Within MACE-MPA-0 (machine-learned potential), ordered Ta0.75Nb0.25Ni3 (space group Immm) is found to have a Voigt–Reuss–Hill shear modulus of 100.1 GPa, a Hill Young's modulus E_H of 261.1 GPa, a largest normal-mode wavenumber at the simulation cell's Brillouin-zone center of 239.7 cm-1, a formation energy referenced to the I4/mmm phases of TaNi3 and NbNi3 of -2.946 meV atom⁻¹, a Poisson's ratio ν_H in the Hill approximation of 0.304 and a polycrystalline longitudinal sound velocity of 5.656 km s⁻¹.
Within r2SCAN+rVV10+SOC, the (10-11) surface of HfV6Sn6 (space group P6/mmm) (8.3 Å film) is found to have a DOS within ~0.2 eV of E_F of 0.630 states/eV per atom.
Y2Cu2O5 (space group C2/m) was studied in MACE-MPA-0 (machine-learned potential), where its Voigt–Reuss–Hill shear modulus equals 52.23 GPa, its Hill Young's modulus E_H equals 138.4 GPa, its Poisson's ratio ν_H in the Hill approximation equals 0.325, its polycrystalline longitudinal sound velocity equals 5.982 km s⁻¹, its polycrystalline transverse sound velocity equals 3.048 km s⁻¹ and its Debye temperature from elastic constants equals 436.6 K.
the (11-20) Pb2CGe surface (space group R3m) (4.0 Å film) was studied in DFT-r2SCAN (remark: doubtful: it includes the strain energy of another functional's geometry), where its surface energy equals 0.5 J/m^2.
W3Cr (space group Fm-3m) was studied in DFT-PBEsol (remark: without LO-TO splitting), where its maximum zone-center phonon frequency (no LO-TO splitting) equals 254 cm-1.
Within DFT-PBEsol, the (010) BiMnSe3 surface (space group P2_1/m) (12.7 Å film) is found to have a magnetic moment of 0.6 μ_B/atom.
Within DFT-HSE06, the neutral Hg_Cu defect in AgCuHgSnTe4 (space group I-4) (32-atom cell, from the pure elements) (remark: doubtful: it includes the strain energy of another functional's geometry) is found to have an energy of formation of 0.6 eV.
The Zr_Ca defect in CaWO4 (calcium tungstate) (space group C2/c) (1 in 4) was studied in SOGGA (remark: doubtful), where its ΔE_sub equals 1.4 eV.